Calculations on AgInW₂O₈ (P2/c, monoclinic) with DFT (r2SCAN) yield a conduction-band effective mass of 4.10 m_e. With DFT (r2SCAN), we obtain for K₃Tl(SeO₄)₂ (P3̄m1, trigonal) a conduction-band effective mass of 0.57 m_e. With r2SCAN+rVV10, we obtain for C₁₃H₁₁ClO₃ (P2₁, monoclinic) a conduction-band effective mass of 4.70 m_e. Calculations on TlAgF4 (Cmmm) with DFT (r2SCAN) yield a conduction-band effective mass of 0.56 m_e. With DFT (r2SCAN), we obtain for LiH₂PO₃ (Pna2₁, orthorhombic) a conduction-band effective mass of 3.70 m_e. Calculations on MnAl2I4Br4 (C2/m) with r2SCAN+U+rVV10 yield a conduction-band effective mass of 1.20 m_e. Calculations on C₁₀H₁₆N₂O₈ (P1̄, triclinic) with r2SCAN+rVV10 yield a conduction-band effective mass of 4.70 m_e. With DFT (r2SCAN), we obtain for K₄CdV₅O₁₅Cl (P4, tetragonal) a conduction-band effective mass of 11.00 m_e. With DFT (r2SCAN), we obtain for Ca₃MoN₄ (Pmn2₁, orthorhombic) a conduction-band effective mass of 2.30 m_e. With r2SCAN+rVV10, we obtain for Ba₆PtS₅ (C2/m, monoclinic) a conduction-band effective mass of 1.90 m_e. With r2SCAN+rVV10, we obtain for Na2In2SnSe6 (C2/m) a conduction-band effective mass of 0.45 m_e. Calculations on Rb₃NbPo₂Se₂ (Fmm2, orthorhombic) with r2SCAN+rVV10 yield a conduction-band effective mass of 1.10 m_e. Calculations on Na3Tb2TmS6 (C2/m) with DFT (r2SCAN) yield a conduction-band effective mass of 0.55 m_e. Calculations on NaCuZrS₃ (Cmcm, orthorhombic) with DFT (r2SCAN) yield a conduction-band effective mass of 0.82 m_e. With r2SCAN+rVV10, we obtain for KSn₂Se₄ (Cm, monoclinic) a conduction-band effective mass of 0.71 m_e. With r2SCAN+U+rVV10, we obtain for Rb2TlFeCl6 (R-3m) a conduction-band effective mass of 26.00 m_e. Calculations on Cs₃RbCd₂Br₈ (P3̄m1, trigonal) with r2SCAN+rVV10 yield a conduction-band effective mass of 0.41 m_e. With r2SCAN+rVV10, we obtain for C₅H₅BrCuIN₂ (P2₁/c, monoclinic) a conduction-band effective mass of 3.30 m_e. With r2SCAN+rVV10, we obtain for DyH₂I (R3̄m, rhombohedral) a conduction-band effective mass of 1.20 m_e. Calculations on BaSn₂O₃ (C2/m, monoclinic) with r2SCAN+rVV10 yield a conduction-band effective mass of 0.67 m_e. Calculations on C₂H₁₄N₆O₆P₂Zn (Fdd2, orthorhombic) with r2SCAN+rVV10 yield a conduction-band effective mass of 1.20 m_e. Calculations on CuPdF4 (P21/c) with DFT (r2SCAN) yield a conduction-band effective mass of 3.10 m_e. Calculations on PBr₇ (Pnma, orthorhombic) with r2SCAN+rVV10 yield a conduction-band effective mass of 1.40 m_e. Calculations on C4H6N2O3 (P212121) with r2SCAN+rVV10 yield a conduction-band effective mass of 9.10 m_e. With r2SCAN+rVV10, we obtain for C₅H₄Cl₂Cu₃N₃ (P2₁/m, monoclinic) a conduction-band effective mass of 3.20 m_e. Calculations on BaSrYSbO₆ (P222, orthorhombic) with DFT (r2SCAN) yield a conduction-band effective mass of 0.44 m_e. With DFT (r2SCAN), we obtain for HgB₄O₇ (Pmn2₁, orthorhombic) a conduction-band effective mass of 0.76 m_e. Calculations on Li2UCl6 (P-31m) with r2SCAN+U yield a conduction-band effective mass of 14.00 m_e. Experiment gives GaP (F-43m) an electron mass of 0.25 m_e (n-type, cyclotron mass, B along [100], pulsed-field cyclotron resonance). Calculations on GaP (P4₂/mnm, tetragonal) with DFT (r2SCAN) yield a conduction-band effective mass of 0.28 m_e. With DFT (r2SCAN), we obtain for Sr₂CuF₇ (C2/c, monoclinic) a conduction-band effective mass of 4.20 m_e. With DFT (r2SCAN), we obtain for AgNbO₃ (R3c, rhombohedral) a conduction-band effective mass of 1.30 m_e. With DFT (r2SCAN), we obtain for CsZn₄SbO₇ (P6₃mc, hexagonal) a conduction-band effective mass of 0.21 m_e.